Computed values

We ran HSE06 on Ge<sub>3</sub>As<sub>2</sub>Te<sub>6</sub> [R3m] and found that its calculated E<sub>g</sub> is 0.00 eV. We ran r2SCAN+rVV10 on In<sub>2</sub>BaTe<sub>4</sub> [I422] and found that its calculated E<sub>g</sub> is 1.17 eV. We ran HSE06 on Ba3OS2 [C2/c] and found that its calculated E<sub>g</sub> is 3.85 eV. When Mn<sub>2</sub>TeSe<sub>3</sub> [Pm] is calculated with HSE06, the calculated E<sub>g</sub> is 0.00 eV.